compound & symmetry & system & method & result \\
\hline
Pb$_2$ScLiO$_6$ & R3, No. 146 & - & r²SCAN & static dielectric constant κ 17.8 \\
AuRbCsF$_6$ & Cm, No. 8 & +3% biaxial strain in the (010) plane, other dimensions held & PET-MAD-S 1.6 (machine-learned potential) & lowest optical phonon frequency at Γ (imaginary shown as negative) 53.59 cm^-1 \\
Al$_3$AgMn$_2$ & P4/mmm, No. 123 & - & GGA-PBEsol & length of lattice vector a 2.767 Å; c-axis lattice parameter 10.77 Å; mass per unit volume 6.016 g/cc; mean NN distance 2.588 Å; average nearest-neighbor distance around Mn (CN = 8) 2.558 Å \\
LiHfIrGe & F-43m & - & GGA-PBEsol & stiffness matrix element C44 109.2 GPa; polycrystalline Poisson's ratio ν (Hill average) 0.303; speed of sound (longitudinal, polycrystalline) 4.602 km/s; transverse elastic wave velocity in the polycrystal 2.448 km/s; Debye characteristic temperature from elastic data 331.5 K \\